When Hf$_\text{Si}$–P$_\text{Si}$ in beta-Si$_{3}$N$_{4}$ (charge 0, spin 1/2, about C1 symmetry, nucleus: N with 1 P at 1.57 Å, 1 Si at 1.72 Å and 1 Hf at 2.04 Å, 2.04 Å from the atom with the most spin) is calculated with PBEsol on HSE06 geometries (remark: this charge is never the stable one), the ¹⁴N isotropic hyperfine coupling constant is 21.9 MHz, the ¹⁴N anisotropic hyperfine constant b (A∥ = a + 2b) is 0.71 MHz, the ¹⁴N NQCC is 2.33 MHz and the site spin magnetisation (Voronoi-cell integration) is 0.054 electrons.